Computed values

We ran r²SCAN on Al3 P1 Sb2 (P3m1) (ε_[0001] = -1.6%, uniaxial) and found that its ΔE vs. the undeformed cell is 2.504 meV per atom and its axial stress under uniaxial loading (tensile positive) is -1.897 GPa. We ran PBEsol on beta-cristobalite-type GeO2 (I-42d) (ε_[001] = -1.2%, uniaxial) and found that its ΔE vs. the undeformed cell is 0.215 meV per atom and its axial stress under uniaxial loading (tensile positive) is -0.333 GPa. When TaNi5 (Cmmm) (-2.25% biaxial strain in the (001) plane) is calculated with PET-OMat-S (machine-learned potential), the ΔE vs. the undeformed cell is 11.07 meV per atom and the mean in-plane stress (negative in compression) is -7.013 GPa. We ran r²SCAN on Cl3 Mg1 Rb1 (Pm-3m) (-1% (110) biaxial strain) and found that its ΔE vs. the undeformed cell is 1.159 meV per atom and its mean in-plane stress (negative in compression) is -0.755 GPa. When S7 Se1 Sn3 Zr1 (P3m1) (shear strain of +2.25% between the [11-20] and [1-100] directions) is calculated with r2SCAN+D3(BJ), the ΔE vs. the undeformed cell is 1.861 meV per atom and the shear stress is 1.136 GPa. When 4H-SiC (biaxially strained by -1.5% in the (11-20) plane, cell otherwise fixed) is calculated with MEAM (force field), the ΔE vs. the undeformed cell is 8.408 meV per atom and the mean in-plane stress (negative in compression) is -8.914 GPa. We ran SOGGA on KRbLaYTe4 (P2/m) (+1.6% biaxial strain in the (001) plane) and found that its ΔE vs. the undeformed cell is 2.927 meV per atom and its mean in-plane stress (negative in compression) is 0.806 GPa. When AlB2N3 (P3m1) (+1% uniaxial strain along [11-20], other dimensions held) is calculated with PBEsol, the ΔE vs. the undeformed cell is 1.213 meV per atom and the axial stress under uniaxial loading (tensile positive) is 5.372 GPa. We ran rev-vdW-DF2 on 2H-WS2 (P63/mmc) (-2% biaxial strain in the (0001) plane) and found that its ΔE vs. the undeformed cell is 14.07 meV per atom and its mean in-plane stress (negative in compression) is -6.319 GPa. We ran PBEsol+D3 on face-centered cubic Al (ε_[111] = -3.6%, uniaxial) (remark: doubtful: the k-mesh, or the interpolation on it, may be too coarse) and found that its ΔE vs. the undeformed cell is 10.50 meV per atom and its axial stress under uniaxial loading (tensile positive) is -5.743 GPa. We ran PET-MAD-S 1.6 (machine-learned potential) on zinc-blende BeS (F-43m) (+1% (110) biaxial strain) and found that its ΔE vs. the undeformed cell is 2.043 meV per atom and its mean in-plane stress (negative in compression) is 2.193 GPa. We ran r²SCAN on B2 Cd1 O4 (Cccm) (ε_[100] = +0.8%, uniaxial) and found that its ΔE vs. the undeformed cell is 0.870 meV per atom and its axial stress under uniaxial loading (tensile positive) is 3.726 GPa. We ran optPBE-vdW on Be1 Cd1 Se1 Te1 (Pmm2) (+0.5% (100) biaxial strain) and found that its ΔE vs. the undeformed cell is 0.354 meV per atom and its mean in-plane stress (negative in compression) is 0.498 GPa. We ran r2SCAN+D3(BJ) on wurtzite BP (+0.5% (10-10) biaxial strain) and found that its ΔE vs. the undeformed cell is 0.782 meV per atom and its mean in-plane stress (negative in compression) is 2.345 GPa. We ran r2SCAN-L on C6 Hf1 Si2 Ti3 (P3m1) (biaxially strained by +1.5% in the (0001) plane, cell otherwise fixed) and found that its ΔE vs. the undeformed cell is 6.788 meV per atom and its mean in-plane stress (negative in compression) is 5.801 GPa. We ran LDA on Ge5SSe3Te (R3m) (+1% biaxial strain in the (0001) plane, other dimensions held) (remark: doubtful: it relaxed to a cell whose proportions differ from the given one's by over 8%) and found that its ΔE vs. the undeformed cell is 2.060 meV per atom and its mean in-plane stress (negative in compression) is 1.449 GPa.